| Formula | Space group | Functional | Calculated band gap [eV] |
|---|---|---|---|
| Ga2AlAs3 | Imm2 | HSEsol | 1.88 |